Simulation summary

Formula  Space group  Case  Method  Result
ordered LaP0.8Sb0.2  C2/m, No. 12  neutral missing La atom (next to 6 P), supercell size: 30 atoms  DFT (r2SCAN)  electronic density of states near the Fermi level (within about 0.4 eV) 0.535 states/eV per atom
Ag1 Ba2 Cu1  R3m, No. 160  neutral missing Cu atom, 28-atom supercell, elemental reference states  DFT (r2SCAN)  defect formation enthalpy ΔHf 0.27 eV